Calculated properties

Within r2SCAN, orthorhombic Zn$_{2}$GaO$_{2}$N (Cmc2$_{1}$) (at 600 K) is found to have a median free path (heat carriers) of 80 nm, a median speed (heat carriers) of 3.0 km/s and a median lifetime (heat carriers) of 24 ps.
rhombohedral VMoF$_{6}$ (R$\bar{3}$) was studied in r2SCAN+U, where its rms displacement along one axis at 298 K (V) equals 0.081 Å, its rms displacement along one axis at 298 K (Mo) equals 0.081 Å and its rms displacement along one axis at 298 K (F) equals 0.114 Å.
Within r2SCAN+rVV10, Pt2SnS6 (C2/m) (at 600 K) is found to have a cubic forces at classical thermal displacements percent of harmonic of 20, a four phonon percent of heat carrying phonons scattering of 10 and a tunnelling percent of conductivity of 1.
tetragonal KMoO(PO$_{4}$)Cl (P4/nmm) was studied in r2SCAN+U and HSE06, where its strongest infrared line equals 991 cm-1, its strongest infrared line's intensity equals 4239 km/mol, its total infrared intensity equals 7285 km/mol and its highest polar longitudinal frequency equals 1178 cm-1.
AlB2-type YB$_{2}$ (P6/mmm) was studied in r2SCAN (remark: without LO-TO splitting), where its highest zone-center phonon frequency equals 613 cm-1.
rhombohedral ordered CdSe$_{0.2}$S$_{0.8}$ (R3m) was studied in r2SCAN and r2SCAN+rVV10, where its highest polar longitudinal frequency equals 299 cm-1.
orthorhombic NH$_{4}$CdPO$_{4}$·H$_{2}$O (Pnma) was studied in r2SCAN+rVV10 (remark: has imaginary modes; without LO-TO splitting), where its highest zone-center phonon frequency equals 3508 cm-1.
Within r2SCAN, rhombohedral MgB$_{9}$N (R$\bar{3}$m) is found to have a compliances at 0 K (S11 + S12) of 1.95 1/TPa, a compliances at 0 K (S13) of -0.50 1/TPa and a compliances at 0 K (S33) of 2.91 1/TPa.
La3WO7 (P21/m) was studied in r2SCAN+U, where its energy above hull equals 10 meV/atom and its density equals 7.24 g/cm³.
triclinic Cs$_{2}$Li$_{2}$GeO$_{4}$ (P$\bar{1}$) (at 300 K) was studied in r2SCAN, where its frequency below which heat is carried in 100 nm grains (50%) equals 37 cm-1 and its frequency below which heat is carried in 100 nm grains (90%) equals 297 cm-1.
Within r2SCAN + SOC, electrons in BaZnS2 (Pnma) is found to have a Seebeck coefficient at 900 K (doping 1e+18 per cm³) of -556 μV/K, a Seebeck coefficient at 900 K (doping 1e+19 per cm³) of -359 μV/K and a Seebeck coefficient at 900 K (doping 1e+20 per cm³) of -179 μV/K.
trigonal ordered Mg$_{0.5}$Zn$_{0.5}$Se (P3m1) was studied in r2SCAN and r2SCAN+rVV10 (remark: signs depend on the cell's orientation), where its ions' part of the Pockels coefficient (r22) equals 0.31 pm/V, its ions' part of the Pockels coefficient (r33) equals -0.31 pm/V, its ions' part of the Pockels coefficient (r13) equals -0.04 pm/V and its ions' part of the Pockels coefficient (r51) equals 0.15 pm/V.